DFT results

At the PBEsol level, Te substituting for As (next to 1 Al and 3 Ga) in Ga2Al4N3As3 [P3m1] (1 in 9) shows a ΔE_sub of 1.3 eV.

According to PET-OMAD-S (machine-learned potential), Al1 I4 Na1 [I-4] (remark: doubtful: it relaxed to a cell whose proportions differ from the given one's by over 8%; without LO-TO splitting) has a highest phonon wavenumber at q = 0 (without LO–TO splitting) of 327 cm-1.

According to PBEsol, Mg substituting for Ta in TaB2 [P-3m1] (1 in 18) has a ΔE_sub of 0.6 eV.

According to PBEsol, the Ru4 V5 W1(110) surface [P4/mmm] (6.3 Å thick film) has a theoretical band gap Eg of 0.0 eV.

At the PBEsol level, ordered Fe8In0.5Ga0.5 [C2/m] shows a ρ of 8.645 g/cc, a ⟨dNN⟩ of 2.391 angstrom, an a-axis length of 8.986 angstrom, a b-axis lattice constant of 8.532 angstrom, a lattice parameter c of 5.692 angstrom and a conventional unit cell angle β of 108.4 °.

According to LDA, the Co2 Ga5 La1(100) surface [Immm] (9.9 Å thick film) has a N(E) within ~0.2 eV of EF of 0.653 states/eV per atom.

At the r2SCAN+D3(BJ) level, C incorporated on the Ge sublattice in orthorhombic CuGeO3 (1-in-6 replacement) (remark: not the ground state) shows an a-axis length of 8.219 angstrom, a b-axis lattice constant of 2.882 angstrom, a lattice parameter c of 4.807 angstrom, a ⟨dNN⟩ (dopant site, 4-fold coordination) of 1.416 angstrom and a change in cell volume per atom of -2.969 %.

At the HSE06 level, Mg1 O6 Sn4 Zn1 [Pm] shows a ρ of 4.657 g/cc, a ⟨dNN⟩ of 1.992 angstrom, an a-axis length of 4.948 angstrom, a b-axis lattice constant of 3.323 angstrom, a lattice parameter c of 14.32 angstrom and a conventional unit cell angle β of 90.09 °.

According to HSE06, a neutral Co antisite on the Ni site in Al4 Co2 Ni1 Pt1 [R-3m] (vs. pure elements, 32 atoms/cell) (remark: doubtful: it includes the strain energy of another functional's geometry) has a formation energy E_f of 0.7 eV.

At the r2SCAN+SOC level, Zr incorporated on the Y sublattice in Pt1 Rh1 Si2 Y1 [Cmme] (1-in-6 replacement) shows a N(E) within ~0.4 eV of EF of 0.348 states/eV per atom.

At the r2SCAN level, Ba2 Mn1 O2 S4 Sr1 [I4/mmm] shows a net spin moment of 0.1 μ_B/atom.

According to HISS, Al3 Ir1 Pd2 Y3 [P-62m] has a theoretical band gap Eg of 0.0 eV.

At the PET-OMat-S+D3(BJ) (machine-learned potential) level, Cd incorporated on the Ga sublattice (site 1 of 8) in Ga8 S3 Se4 Te1 [P3m1] (1-in-24 replacement) shows a ΔE_sub of 0.6 eV.

According to EAM (force field), the Ag1 Al3(100) surface [P4/nmm] (10.1 Å thick film) has a specific surface energy of 1.1 J m⁻².

At the HSE06 level, Bi substituting for Zn (site 1 of 3) in MgCdZn6S8 [P-42m] (1 in 12) (remark: doubtful: the run may have ended in a false, metastable or unconverged electronic or spin state) shows a theoretical widest band gap in the vicinity of the Fermi level of 2.053 eV and a theoretical highest occupied to lowest unoccupied eigenvalue gap of 0.000 eV.

According to r2SCAN, the Ba1 I4(100) surface [P-1] (11.5 Å thick film) has an electron affinity χ of 4.5 eV.

At the OFR2 level, C3 N2 Zr8 [C2/m] shows a N(E) within ~0.4 eV of EF of 0.413 states/eV per atom.

According to PET-OMat-S (machine-learned potential), a neutral Cu interstitial in La2AuCu2 [P4/mbm] (30-atom cell, from the pure elements) has a formation energy E_f of 0.8 eV.

According to HSE06, Y incorporated on the La sublattice in La1 Ru1 Si2 [P21/m] (1-in-8 replacement) has a ΔE_sub of 0.0 eV.

At the r2SCAN level, Ag incorporated on the Pd sublattice (site 2 of 2) in Ba1 Ge1 Pd3 [Imma] (1-in-18 replacement) shows a ΔE_sub of 0.8 eV.

At the PBEsol level, Co1 Ir2 Ni1 [I-4m2] shows a cell volume per atom of 12 Å3/atom.

At the BLYP level, the (110) surface of Mn2PtPd [Pmmm] (8.9 Å film) (remark: not the ground state) shows an electron work function of 4.3 eV.

At the SevenNet-0 (machine-learned potential) level, Bi4 Mg1 Sr2 Zn1 [I-4m2] shows a cell volume per atom of 32 Å3/atom.

At the r2SCAN level, In incorporated on the Mn sublattice in Cl6 Mn1 Sn1 Tl2 [R-3] (1-in-4 replacement) (remark: not the ground state) shows an a-axis length of 7.440 angstrom, a lattice parameter c of 18.08 angstrom, a ⟨dNN⟩ (dopant site, 6-fold coordination) of 2.704 angstrom and a change in cell volume per atom of 1.238 %.

At the vdW-DF-C09 level, a neutral Ti antisite on the Ta site in Al1 C4 Ta1 Ti6 [P-6m2] (vs. pure elements, 48 atoms/cell) (remark: doubtful: it includes the strain energy of another functional's geometry) shows a formation energy E_f of -0.1 eV.

According to LDA, ZrTiCu2Si4 [P4mm] has a N(E) within ~0.4 eV of EF of 0.414 states/eV per atom.

At the PBEsol level, a neutral Zr antisite on the Mg site (next to 5 Au, 4 Mg and 4 Zr) in Au2 Mg3 Zr1 [Pmc21] (cell size N_atoms = 24) shows a mean radial shift ⟨Δr⟩ of the defect's first neighbours (negative if inward) of 0.025 angstrom and a max. displacement of host atoms of 0.141 angstrom.

According to MACE-MPA-0 (machine-learned potential), Rb2In2As2O [C2/m] (remark: without LO-TO splitting) has a highest phonon wavenumber at q = 0 (without LO–TO splitting) of 519 cm-1.

According to LDA, a neutral Hf vacancy in a sheet of Hf1 Se6 Ta1 Zr1 (cell size N_atoms = 36) has a N(E) within ~0.4 eV of EF of 0.201 states/eV per atom.

According to EAM (force field), Au2Ag3 [Fdd2] has a cell volume per atom of 17 Å3/atom.

At the PBEsol level, the (010) surface of La5PAs4 [Immm] (6.1 Å film) shows a N(E) within ~0.2 eV of EF of 0.073 states/eV per atom.

According to r2SCAN, a (010)-cut slab of Al1 Zn1 Zr2 (~8 Å thick, indexed on the ordered crystal's axes, outermost Al replaced by Sn) has an electron work function of 3.5 eV.